DFT results

formula & space group & system & method & calculated smallest direct gap [eV] \\
\hline
LiO4I & I41/a, #88 & - & GW (G0W0@PBE) & 4.950 \\
ordered Ge0.1Si0.9 & R3m, #160 & -3% biaxial strain in the (0001) plane & GFN1-xTB (tight binding) & 0.797 \\